First-principles data

r2SCAN on r2SCAN+rVV10 geometries gives an O vacancy at the 180° domain wall on (100) in polar orthorhombic (Pca2₁) Hf0.5Zr0.5O2 (with the tetragonal pattern reversed and the polar layers in register, cations ordered in planes that alternate along c, charge 0, defect at (0.25, 0.75, 0.25) of the non-polar parent's cell, 3-fold O site, one defect per 51 Å² of wall, wall moving with oxygen crossing the cation plane) (remark: not checked against measurements) a clean-wall barrier for an equal wall area of 0.105 eV. PBEsol on r2SCAN+rVV10 geometries gives a nitrogen vacancy located in the (21-30) 180° domain wall of wurtzite-structure GaN (an IDB* broken by a kink at every 2.5 cells, which steps forward by shifting these kinks along, carrying one defect of charge +3 on every 87 Å² of wall) (remark: not checked against measurements) a clean-wall barrier for an equal wall area of 1.095 eV. PBEsol on r2SCAN+rVV10 geometries predicts that V_O at a (100) 180° domain wall in tetragonal BaTiO3 (a and b constrained to SrTiO3 substrate values, total defect charge q = +2, defect at x, y, z = (0, 0.5, 0.5) in the non-polar parent phase cell, one per 65 Å² of wall area, no bowing or kinks during wall motion) (remark: not checked against measurements) has a clean-wall barrier for an equal wall area of 0.307 eV. HSE06 on r2SCAN+rVV10 geometries gives Al replacing Ti at the 180° (100) DW in tetragonal-phase PbTiO3 (a and b constrained to SrTiO3 substrate values, total defect charge q = -1, defect at x, y, z = (0.5, 0.5, 0.5) in the non-polar parent phase cell, one per 65 Å² of wall area, no bowing or kinks during wall motion) (remark: not checked against measurements; may not be converged with the cell's length) a clean-wall barrier for an equal wall area of 0.402 eV. r2SCAN on r2SCAN+rVV10 geometries predicts that scandium replacing gallium paired with oxygen replacing nitrogen at the 180-degree domain wall on (21-30) in wurtzite GaN (IDB* domain wall, kink-to-kink distance 2½ cells, step carried by the kinks already present, charge +1, two-site defect at (0.333, 0.667, 0) and (0.333, 0.667, -0.5) of the nonpolar parent unit cell, planar defect density of 1 per 87 Å² of wall) (remark: not checked against measurements) has a clean-wall barrier for an equal wall area of 1.135 eV. r2SCAN+rVV10 gives N replacing O at the 180° (100) DW in tetragonal-phase PbTiO3 (a and b constrained to SrTiO3 substrate values, total defect charge q = -1, defect at x, y, z = (0.5, 0.5, 0) in the non-polar parent phase cell, one per 65 Å² of wall area, no bowing or kinks during wall motion) (remark: not checked against measurements) a clean-wall barrier for an equal wall area of 0.317 eV. PBEsol on r2SCAN+rVV10 geometries predicts that La in place of Hf paired with a vacancy of O at the 180° domain wall on (010) in polar orthorhombic (Pca21) HfO2 (with the tetragonal pattern reversed and the polar layers in register, which is locally Pbca, charge +1, defect at (0, 0, 0) and (0.25, -0.25, -0.25) of the non-polar parent's cell, 3-fold O site, one defect per 53 Å² of wall, wall moving with oxygen staying in its cation tetrahedron) (remark: not checked against measurements) has a clean-wall barrier for an equal wall area of 1.937 eV. r2SCAN+rVV10 gives aluminum replacing hafnium paired with a vacancy of oxygen at the 180-degree domain wall on (010) in polar orthorhombic (Pca21) Hf0.5Zr0.5O2 (wall: locally Pbca with tetragonal pattern reversed and polar layers in register, cation order: alternating planes along c, charge: +1, defect positions: (0, 0, 0) and (0.25, -0.25, -0.25) in nonpolar parent cell, site: O (CN 3), wall area per complex: 53 Å², wall motion: O crosses cation plane) (remark: not checked against measurements) a clean-wall barrier for an equal wall area of 0.743 eV. r2SCAN+rVV10 gives O dopant on the N sublattice at the (10-10)-plane 180° domain wall in wurtzite GaN (IDB* zigzag inversion boundary, net charge +1 on the defect, defect density on the wall 1 per 99 Å², wall moving as a whole flat front) (remark: not checked against measurements) a clean-wall barrier for an equal wall area of 3.439 eV. PBEsol on r2SCAN+rVV10 geometries gives Ge dopant on the Al sublattice at the (11-20)-plane 180° domain wall in wurtzite AlN (armchair 180° wall, charge state +1, A = 107 Å² per defect, wall moved as a whole and held flat) (remark: not checked against measurements) a clean-wall barrier for an equal wall area of 1.873 eV. r2SCAN+rVV10 predicts that a defect associate of a vacant Al site and O replacing N at the 180° (21-30) domain boundary in wurtzite-type AlN (IDB* domain wall, kink-to-kink distance 2½ cells, step carried by the kinks already present, charge -2, two-site defect at (0.333, 0.667, 0) and (0.333, 0.667, -0.5) of the nonpolar parent unit cell, planar defect density of 1 per 82 Å² of wall) (remark: not checked against measurements) has a clean-wall barrier for an equal wall area of 1.025 eV. HSE06 on r2SCAN+rVV10 geometries predicts that F_O at the 180° domain wall on (010) in polar orthorhombic Hf0.5Zr0.5O2 (space group Pca2_1) (X_2^- mode changes sign across the DW, polar layers unshifted (locally Pbca), [001] layered cation ordering, q = +1, O_4c site at (0.25, 0.25, 0.25) in the nonpolar reference cell, 1 defect/53 Å² of DW, DW motion by O shifts across the cation plane) (remark: not checked against measurements) has a clean-wall barrier for an equal wall area of 0.849 eV. HSE06 on r2SCAN+rVV10 geometries gives Y in place of Hf paired with a vacancy of O at the 180° domain wall on (010) in polar orthorhombic (Pca21) Hf0.5Zr0.5O2 (with the tetragonal pattern kept and the polar layers in register, cations ordered in planes that alternate along c, charge +1, defect at (0, 0, 0) and (0.25, -0.25, 0.25) of the non-polar parent's cell, 3-fold O site, one defect per 53 Å² of wall, wall moving with oxygen staying in its cation tetrahedron) (remark: not checked against measurements) a clean-wall barrier for an equal wall area of 0.145 eV. r2SCAN+rVV10 predicts that wurtzite AlN with Sc on an Al site paired with a vacant N site at the 180° domain wall on (21-30) (IDB* domain wall, kink-to-kink distance 2½ cells, step carried by the kinks already present, charge +1, two-site defect at (0.333, 0.667, 0) and (0.333, 0.667, -0.5) of the nonpolar parent unit cell, planar defect density of 1 per 82 Å² of wall) (remark: not checked against measurements) has a clean-wall barrier for an equal wall area of 1.025 eV. r2SCAN on r2SCAN+rVV10 geometries gives yttrium replacing hafnium paired with a vacancy of oxygen at the 180-degree domain wall on (010) in polar orthorhombic (Pca21) HfO2 (with the tetragonal pattern reversed and the polar layers in register, which is locally Pbca, charge +1, defect at (0, 0, 0) and (0.25, -0.25, 0.25) of the non-polar parent's cell, 3-fold O site, one defect per 53 Å² of wall, wall moving with oxygen staying in its cation tetrahedron) (remark: not checked against measurements) a clean-wall barrier for an equal wall area of 2.063 eV. r2SCAN+rVV10 predicts that a vacancy of O at the 180° domain wall on (010) in polar orthorhombic (Pca21) HfO2 (with the tetragonal pattern reversed and the polar layers in register, which is locally Pbca, charge +2, defect at (0.25, 0.75, 0.25) of the non-polar parent's cell, 3-fold O site, one defect per 106 Å² of wall, wall moving with oxygen crossing the cation plane) (remark: not checked against measurements) has a clean-wall barrier for an equal wall area of 1.570 eV. PBEsol on r2SCAN+rVV10 geometries gives Mg dopant on the Ga sublattice at the (10-10)-plane 180° domain wall in wurtzite GaN (IDB* zigzag inversion boundary, net charge -1 on the defect, defect density on the wall 1 per 99 Å², wall moving as a whole flat front) (remark: not checked against measurements) a clean-wall barrier for an equal wall area of 3.305 eV. HSE06 on r2SCAN+rVV10 geometries predicts that Er_Hf at the 180° domain wall on (010) in polar orthorhombic Hf0.5Zr0.5O2 (space group Pca2_1) (Pbca-like wall with tetragonal mode reversed and polar layers in registry, layered cation order along c, q = -1, defect at (0, 0, 0) in the nonpolar parent cell, one defect per 53 Å² of wall, wall motion with O passing through the cation plane) (remark: not checked against measurements) has a clean-wall barrier for an equal wall area of 0.849 eV. HSE06 on r2SCAN+rVV10 geometries gives H⁺ bonded to N at the 180° (21-30) domain wall in wurtzite AlN (an IDB* broken by a kink at every 2.5 cells, which steps forward by shifting these kinks along, carrying one defect of charge +1 on every 82 Å² of wall) (remark: not checked against measurements) a clean-wall barrier for an equal wall area of 1.011 eV. PBEsol on r2SCAN+rVV10 geometries predicts that Fe in place of Ti paired with a vacancy of O at the 180° domain wall on (100) in tetragonal PbTiO3 (with a and b clamped to SrTiO3, charge +1, defect at (0.5, 0.5, 0.5) and (0.5, 0, 0.5) of the non-polar parent's cell, one defect per 65 Å² of wall, wall moving held flat) (remark: not checked against measurements) has a clean-wall barrier for an equal wall area of 0.317 eV. LDA on r2SCAN+rVV10 geometries gives Ge_Zr at the 180° domain wall on (010) in polar orthorhombic ZrO2 (space group Pca2_1) (defect at (0, 0, 0) of the nonpolar prototype cell, charge state 0, one per 54 Å² of a wall that preserves the tetragonal pattern and polar-layer registry and moves with each O staying in its cation tetrahedron) (remark: not checked against measurements) a clean-wall barrier for an equal wall area of 0.174 eV. HSE06 on r2SCAN+rVV10 geometries predicts that H_i⁺ bonded to O at the 180° domain boundary on the (100) plane in polar Pca2₁ ZrO2 (with the tetragonal pattern reversed and the polar layers in register, charge +1, defect at (0.25, 0.75, 0.25) of the non-polar parent's cell, 3-fold O site, one defect per 51 Å² of wall, wall moving with oxygen crossing the cation plane) (remark: not checked against measurements) has a clean-wall barrier for an equal wall area of 0.079 eV. PBEsol on r2SCAN+rVV10 geometries predicts that N_O at the 180° domain wall on (010) in polar orthorhombic Hf0.5Zr0.5O2 (space group Pca2_1) (with the tetragonal pattern reversed and the polar layers in register, which is locally Pbca, cations ordered in planes that alternate along c, at +1% biaxial strain across the polar axis, charge -1, defect at (0.25, 0.75, 0.25) of the non-polar parent's cell, 3-fold O site, one defect per 53 Å² of wall, wall moving with oxygen crossing the cation plane) (remark: not checked against measurements) has a clean-wall barrier for an equal wall area of 0.762 eV. LDA on r2SCAN+rVV10 geometries predicts that La_Hf at the 180° domain wall on (100) in polar orthorhombic Hf0.5Zr0.5O2 (space group Pca2_1) (tetragonal pattern preserved, polar layers aligned, layered cation ordering alternating along c, charge state -1, defect at (0, 0, 0) in the nonpolar parent cell, one defect per 51 Å² of wall area, wall motion with O remaining inside its cation tetrahedron) (remark: not checked against measurements; depends on the cell's width) has a clean-wall barrier for an equal wall area of 0.293 eV. HSE06 on r2SCAN+rVV10 geometries gives Si in place of Ga at the 180° domain wall on (21-30) in wurtzite GaN (an IDB* with a kink every 2½ cells, whose step moves those kinks, charge +1, one defect per 87 Å² of wall) (remark: not checked against measurements) a clean-wall barrier for an equal wall area of 1.137 eV. PBEsol on r2SCAN+rVV10 geometries gives an O vacancy at the 180° domain wall on (010) in polar orthorhombic (Pca2₁) ZrO2 (Pbca-type wall (tetragonal X_2⁻ mode changes sign, polar layers in register), net charge +2, defect at fractional position (0.25, 0.25, 0.25) of the nonpolar parent, O site with CN = 4, wall area 54 Å² per defect, wall migration by the shift-across path (O crosses the cation plane)) (remark: not checked against measurements) a clean-wall barrier for an equal wall area of 0.650 eV. PBEsol on r2SCAN+rVV10 geometries gives H_i⁺ bonded to O at the 180° domain boundary on the (100) plane in polar Pca2₁ HfO2 (with the tetragonal pattern reversed and the polar layers in register, charge +1, defect at (0.25, 0.25, 0.25) of the non-polar parent's cell, 4-fold O site, one defect per 51 Å² of wall, wall moving with oxygen crossing the cation plane) (remark: not checked against measurements) a clean-wall barrier for an equal wall area of 0.103 eV. r2SCAN on r2SCAN+rVV10 geometries predicts that scandium replacing aluminum paired with oxygen replacing nitrogen at the 180-degree domain wall on (21-30) in wurtzite AlN (IDB* domain wall, kink-to-kink distance 2½ cells, step carried by the kinks already present, charge +1, two-site defect at (0.333, 0.667, 0) and (0.667, 0.333, 0) of the nonpolar parent unit cell, planar defect density of 1 per 82 Å² of wall) (remark: not checked against measurements) has a clean-wall barrier for an equal wall area of 1.027 eV. r2SCAN+rVV10 gives a vacancy of N at the 180° domain wall on (11-20) in wurtzite AlN (the armchair inversion boundary, charge +1, one defect per 107 Å² of wall, wall moving held flat) (remark: not checked against measurements) a clean-wall barrier for an equal wall area of 2.042 eV. r2SCAN on r2SCAN+rVV10 geometries gives W in place of Ti at the 180° domain wall on (100) in tetragonal PbTiO3 (with a and b clamped to SrTiO3, charge +2, defect at (0.5, 0.5, 0.5) of the non-polar parent's cell, one defect per 65 Å² of wall, wall moving held flat) (remark: not checked against measurements) a clean-wall barrier for an equal wall area of 0.331 eV. r2SCAN+rVV10 predicts that yttrium replacing zirconium paired with a vacancy of oxygen at the 180-degree domain wall on (010) in polar orthorhombic (Pca21) ZrO2 (wall: locally Pbca with tetragonal pattern reversed and polar layers in register, charge: +1, defect positions: (0, 0, 0) and (-0.25, -0.25, 0.25) in nonpolar parent cell, site: O (CN 3), wall area per complex: 54 Å², wall motion: O crosses cation plane) (remark: not checked against measurements) has a clean-wall barrier for an equal wall area of 0.656 eV. PBEsol on r2SCAN+rVV10 geometries gives boron replacing aluminum paired with oxygen replacing nitrogen at the 180-degree domain wall on (10-10) in wurtzite AlN (IDB* zigzag boundary, defect charge q = +1, at (0.333, 0.667, 0) and (-0.333, 0.333, 0) in units of the non-polar parent's lattice vectors, sheet density of one defect per 93 Å², wall translated with a flat profile) (remark: not checked against measurements) a clean-wall barrier for an equal wall area of 2.868 eV.